First-principles data

Compound; Theory; Remark; Point-defect segregation energy from bulk WSi2 (negative if exothermic) [eV]
diffusion of the pair of substitutional S and a vacancy on Si sites along the (211) twin boundary in C11b WSi2; RPBE; not checked against measurements; -1.45